Simulation summary

| Compound | Symmetry | System | Functional | Remark | Result | measured |
|---|---|---|---|---|---|---|
| Zn3GeO4 | R3m | neutral Zn vacancy (3-fold site), 32-atom cell, from the pure elements | PET-MAD-S 1.6 (machine-learned potential) | doubtful: it includes the strain energy of another functional's geometry | energy of formation 0.61 eV | - |
| RuO2 | P42/mnm | - | DFT-PBEsol | doubtful: the average over energy may be far from the value at the Fermi level itself, and can even change the other way | density of states N(E) averaged over approximately EF ± 0.4 eV 0.641 states/eV per atom | - |
| NiPdGeSi(010) surface | Pmn2₁ | film thickness 17.1 Å | DFT-PBE | - | work function φ 4.71 eV | - |
| CdSnF6 | R-3 | neutral Cu interstitial, 32-atom cell | DFT-PBEsol | - | calculated gap between the highest occupied and lowest unoccupied levels 0.000 eV | - |
| chalcopyrite SnBeAs₂ | I4̄2d | germanium atom occupying a tin lattice site, 1 in every 8 substituted | DFT (r2SCAN) | - | lattice constant a 5.593 Å; length of lattice vector c 11.22 Å; average distance from the dopant site to its 4 nearest neighbors 2.477 Å; ΔV/V (per-atom volumes) -1.353 % | - |
| Ga₂InSc₂N₅ | R3m | cadmium atom occupying a gallium lattice site (site 2 of 2), 1 in every 8 substituted | DFT (r2SCAN) | - | ΔE_sub 2.93 eV | - |
| B1 ZnO(110) surface | - | film thickness 6.1 Å | PW91 | - | VBM depth below vacuum 5.30 eV | ZnO (P63mc): ionisation energy = 7.82 eV (photothreshold) |
| CaSb₂(010) surface | P2₁/m | film thickness 4.3 Å | DFT-PBE | - | density of states N(E) averaged over approximately EF ± 0.2 eV 0.922 states/eV per atom | - |